harmonic transition-state theory on RPBE//rev-vdW-DF2 predicts that the SiH2Cl2* → SiHCl2* + H* step on a NiSi(111) slab with Ni/Si termination and 1.9 Me-amd per nm² already adsorbed (1.54 nm² cell, Me-amd: N,N'-dimethylacetamidinate) (remark: an adsorbed state may be short-lived; the barrier may be too high, as the path starts above the reactants' lowest state; the layer rearranges into a higher form than its reference, and a lower one may exist; the search may have missed a lower arrangement of the layer; the saddle is mainly another motion than the bond's breaking) has a log10 of the forward rate constant in s⁻¹ (200 °C) of 10.9, a log10 of the forward rate constant in s⁻¹ (300 °C) of 11.1 and a log10 of the forward rate constant in s⁻¹ (400 °C) of 11.2.
rev-vdW-DF2 gives an ordered monolayer of the phosphonic acid C18H39O3P (R-PO(OH)2 → RPO3H* + H*, R = octadecyl, H* on a surface anion) on clean RuO2(110) surface (coverage 5.1 molecules nm⁻², 2 per surface cell) (remark: this kind of calculation missed its lab check; r2SCAN+rVV10's magnetism here may be an artefact; such tilts were far too large; not every molecule is bonded to the surface; protons moved, so the layer isn't quite the equation's product; without spin, though the layer may be magnetic) a mean tilt of the tails from the surface normal of 19 degrees.
LAK on r²SCAN geometries gives a Ga atom (bonded to 5 O at 1.84 to 2.08 Å) in amorphous In-Ga-Zn oxide (In:Ga:Zn = 1:4:1) (defect-free, quenched sample 8) (remark: such values missed their lab check; a learned potential made the glass) a quadrupole coupling C_Q of ⁷¹Ga of -17.4 MHz.
r²SCAN ΔSCF on HSE06 geometries gives an O atom (bonded to 1 H at 1.00 Å, 1 C at 1.52 Å and 1 Si at 1.84 Å; bonded to the added H; 1.1 Å into the amorphous SiO2 from the interface) at interstitial H (charge +1; 1.3 Å into the amorphous SiO2 from the interface) in a stack of SiO2 layer on the 4H-SiC(1-100) surface (remark: atoms' shifts narrowly missed their lab check; one small model of the interface) a core-level O 1s binding-energy shift (relative to the mean line inside the amorphous SiO2 without the defect) of 2.67 eV.
HSE06 predicts that a Ti atom occupying a Hf lattice site (Ti_Hf) in zircon-type HfSiO4 (charge -1, spin 1/2, about D2d symmetry, nucleus: Si with 4 O at 1.61 to 1.63 Å, 2.97 Å from the atom with the most spin, mean of 2 alike) (remark: the isotropic part lacks core polarization) has a principal ²⁹Si hyperfine value (smallest in size) of -0.01 MHz, a principal ²⁹Si hyperfine value (middle in size) of -0.14 MHz and a principal ²⁹Si hyperfine value (largest in size) of -1.69 MHz.
r²SCAN+rVV10 predicts that the band of the C-C stretch of CH bonded to two C and Hf (mixed with the rock of CH3 bonded to N; the lower in wavenumber of 2 such; one mode per cell) at the reacting site after the step HfCp(NMe2)3 → Hf(C5H5)(NMe2)2* + NMe2* on bare Si(100), with buckled dimers (p(2×2)) (1.2 nm² cell) (remark: the product may have lower forms) has a harmonic wavenumber of 1143 cm-1 and a harmonic wavenumber with D in place of H of 1083 cm-1.
r2SCAN gives a Ga atom (bonded to 4 O; 3.10 Å from the defect) at interstitial H (charge +1; as a hydroxyl; nearest metals In at 2.7 Å, In at 2.7 Å, In at 2.8 Å, Ga at 3.1 Å and In at 3.5 Å) in amorphous indium gallium oxide with an atomic In:Ga ratio of 3:1 (remark: not checked against measurements; a learned potential made the glass; without the cell's charged background, about 0.2 eV higher per unit of positive charge; with the core hole its sign may differ) an initial-state Ga 1s binding-energy shift (relative to its element's mean in the defect-free film) of -0.22 eV and an initial-state Ga 1s binding-energy shift (relative to the same atom without the defect) of 0.08 eV.
DD-PBE0 on HSE06 geometries gives the Y-Al pair (Y_Zr–Al_Zr) in monoclinic ZrO2 (P21/c, No. 14) (charge -1, spin 1/2, about C1 symmetry, nucleus: Zr with 7 O at 2.03 to 2.33 Å, 3.72 Å from the atom with the most spin) (remark: this charge is never the stable one; the isotropic part lacks core polarization) an axial ⁹¹Zr hyperfine coupling b (A∥ = a + 2b) of -1.22 MHz.
HSE06 predicts that the Ta-C pair (Ta_Hf–C_O) in monoclinic HfO2 (P21/c, No. 14) (charge +2, spin 1/2, on the O site with 3 Hf at a mean 2.08 Å, about C1 symmetry, nucleus: Ta with 6 O at 1.98 to 2.19 Å and 1 C at 2.05 Å, part of the defect, 2.05 Å from the atom with the most spin) (remark: transition-metal guests' couplings missed their lab check; much of the isotropic part may be the PAW potential's error; the PAW potential made test molecules' isotropic parts too large; the orbital term is left out, and may be large; the isotropic part lacks core polarization; in a test radical the isotropic part was over 25% off the all-electron value) has an isotropic ¹⁸¹Ta hyperfine coupling a of -4.58 MHz.
optB86b-vdW gives a bilayer of ZrSSe (S-Zr-Se from the bottom) on GaSe in AbbA CbA stacking (sites lettered from the bottom, anions in capitals, strained to a common lattice) (remark: not checked against measurements) a calculated band gap of 0.64 eV.
optB88-vdW//rev-vdW-DF2 gives SiH4 adsorbed on Si-terminated Mo3Si(110) precovered with 8.9 Si per nm² (1.35 nm² cell) (remark: the same calculation in rev-vdW-DF2 missed its lab check on clean surfaces) an adsorption energy (negative if bound) of -0.34 eV.
RPBE//rev-vdW-DF2 gives the reaction Ir(acac)(CO)2* → Ir(CO)2* + acac* on Ir(211) precovered with 7.7 CO per nm² (1.82 nm² cell, acac: acetylacetonate) (remark: an adsorbed state may be short-lived; it may split as it lands; the reactant is unbound in this method, so this means little) an activation barrier from the adsorbed reactant of 0.23 eV.
optB88-vdW on rev-vdW-DF2 geometries gives an ordered monolayer of the silanetriol C10H7F17O3Si (O-H* + R-Si(OH)3 → O-Si(OH)2R* + H2O, R = 1H,1H,2H,2H-perfluorodecyl) on hydroxylated α-Al2O3(1-102) with 4.1 terminal and 4.1 bridging OH per nm² (coverage 2.74 molecules nm⁻², 2 per surface cell) (remark: not checked against measurements; the silanes aren't cross-linked) a reaction energy per molecule (from the uncoated surface and the gas, negative if favourable) of -3.03 eV.
r²SCAN+rVV10 predicts that perovskite BaZrO3 with 2 Gd substituting for Ba and 1 Ba vacancy per 8 formula units (lowest-energy supercell configuration found, free of stress, orthorhombic Pmm2, pseudocubic cell edges a ≤ b ≤ c) (remark: not checked against measurements) has a lattice constant a of 4.124 Å, a lattice constant b of 4.131 Å, a lattice constant c of 4.146 Å, a volume per formula unit of 70.62 Å³ and a mean bond angle at the anions that join octahedra of 160.5 degrees.
ωB97X-D3(BJ) gives the gas-phase ligand exchange GeCl4 + In(CH3)3 → GeCl3CH3 + In(CH3)2Cl an activation entropy at 298 K and 1 bar (from separated reactants, singlet path) of -189.8 J/(mol K) and a zero-point contribution to the activation enthalpy (from separated reactants, singlet path) of 7.6 kJ/mol.
HSE06 predicts that Na at an interstitial site (Na_i) in zinc-blende InP (defect charge of +1) has a distance from Na to P (the 4 nearest P) of 2.62 Å, a stretching force constant between Na and P (the 4 nearest P) of 3.1 eV/Å², a distance from Na to In (the 6 nearest In) of 3.06 Å and a stretching force constant between Na and In (the 6 nearest In) of 1.5 eV/Å².
BEEF-vdW on rev-vdW-DF2 geometries predicts that an ordered monolayer of the aminosilane C16H37NSi (O-H* + R-SiMe2(NMe2) → O-SiMe2R* + HNMe2, R = dodecyl) on hydroxylated rutile SnO2(110), with 4.7 terminal OH and 4.7 bridging OH per nm² (2.33 molecules per nm², 1 per cell) (remark: not checked against measurements; sensitive to the slab's thickness) has a reaction energy per molecule (from the uncoated surface and the gas, negative if favourable) of -1.36 eV.
r2SCAN gives substitutional Ti on Si sites at the MoSi2(110)/TaN(0001) interface (tetragonal MoSi2, Ta-terminated WC-type TaN) (substitution at the most compressed Si site, coverage one solute per 0.71 nm², 4 and 9 surface cells matched, relative rotation 0.1°, TaN strained 2.8% and 2.5%) (remark: not checked against measurements; an idealized interface, with no sites tried inside the TaN) a segregation energy from a substitutional site in bulk MoSi2 (negative if bound) of 0.03 eV.
rev-vdW-DF2 gives N2 on CH2CHCH2/Mo(110) at a precoverage of 2.7 CH2CHCH2/nm² (in-plane cell area 1.12 nm²) a net Bader charge on the adsorbate of -1.48 e, a work function change on adsorption of 0.06 eV and a highest harmonic wavenumber of the adsorbate of 1057 cm-1.
PBEsol on rescaled r²SCAN geometries predicts that N trapped at a vacancy in hexagonal Os (P63/mmc, No. 194) (nitrogen uptake from NH3 with H2 evolution, at a site bordered by 3 Os, counting the cost of creating the vacancy) (remark: not checked against measurements) has a solution energy (without zero-point energy) of 5.54 eV and a solution energy (with zero-point energy from r2SCAN) of 5.13 eV.
r²SCAN+rVV10 on rescaled rev-vdW-DF2 geometries gives boron in-diffusion at the stepped Rh(211) surface (1.4 × 10¹⁴ B atoms/cm², migration from the most favorable site no deeper than 2.15 Å to the most favorable one 2.15–4.3 Å deep) (remark: not checked against measurements; the slab may have a lower magnetic state) an overall barrier (without zero-point energy) of 2.37 eV.
PBEsol gives Cu diffusion along the Al Σ5(001) twist GB (fcc) (remark: the same calculation in r2SCAN missed its lab check) a segregation energy from its most stable site in bulk Al (negative if bound) of -0.28 eV.
r²SCAN+rVV10 gives α-PbO2-type TiO2 with 1 Y for Ti and 1 Cl for O in 16 formula units (lowest arrangement found, stress-free, space group P1) (remark: not checked against measurements; the α-PbO2-type cell is partly reconstructed; the α-PbO2-type cell's phonons weren't tested) a shortest lattice constant of 4.656 Å, a middle lattice constant of 4.935 Å, a longest lattice constant of 5.563 Å, a volume per formula unit of 31.92 Å³ and a largest displacement from an ideal site of 0.71 Å.
r²SCAN+rVV10 gives the reaction Hf(acac)* + F* + Sn(acac)2(g) → Hf(acac)2* + SnF(acac)(g) at a top Hf atom (originally bonded to 6 F) on (-111) surface of HfF4 (surface area of 1.78 nm² per cell) (remark: not checked against measurements) a reaction energy of the ligand's uptake of -0.69 eV.